Computed values

| compound | symmetry | method | remark | excess enthalpy over a mechanical mixture of I4mm SrPdSi<sub>3</sub> and I4mm SrPdGe<sub>3</sub> [meV atom⁻¹] |
|---|---|---|---|---|
| monoclinic Ge3 Pd2 Si3 Sr2 | C2 | TPSS | doubtful: it includes the strain energy of another functional's geometry | 7.193 |